First-principles data

BaSrTi2O6 (space group Fm-3m) / HSE06+D3(BJ) (remark: doubtful: it includes the strain energy of another functional's geometry) / enthalpy of mixing ΔH_mix from the I4/mcm end members SrTiO3 and BaTiO3 7.115 meV atom⁻¹